TASK on r²SCAN geometries run on 3C-SiC crystal (F-43m) with 1.5×10²¹ vanadium atoms per cubic centimeter incorporated on 3.12% of its silicon sites, regular array of uncharged dopant atoms, r2SCAN-optimized cell of the undoped host, site point group -42m, spin-orbit effects omitted (remark: not checked against measurements; another form is close in energy, and other methods may prefer it) finished: band centre of the majority-spin V d states in the conduction band above the VBM = 3.24 eV, bottom of the V d level in the majority-spin channel of the conduction band, relative to the valence band maximum = 2.52 eV, top of the V d level for majority spin inside the conduction band, VBM-referenced = 4.38 eV, majority-channel occupation of the conduction-band V d level = 0.0 %, V contribution to the V d level in the conduction band, majority-spin channel = 50 %